First-principles data

1. TaNbCo4Al6 (I4/mmm): r2SCAN+rVV10 density of states within about 0.4 eV of the Fermi level 0.481 states/eV per atom
2. GeSb2Te4 (R3m), biaxially strained by -2% in the (0001) plane: HSE calculated smallest direct gap 0.467 eV